Calculations on Ce3Ni2B2N3 (space group I4/mmm) with r²SCAN yield a magnetisation of 0.16 T and a spin polarisation at Fermi level of 10 %.

Calculations on intermetallic Ba2Bi (space group P4/nmm) with r²SCAN+rVV10 yield a hole mass (in the ab plane) of 1.2 m_e and a hole mass (along c) of 1.6 m_e.

With HSE06, we obtain for ThUO4 (space group R-3m) a sizes of the largest moments within atomic spheres (U) of 1.74 μB.

With r²SCAN+U+rVV10, we obtain for the potassium manganese chloride KMn2Cl6 (space group C2/m) a net moment of 1.0 μB/atom.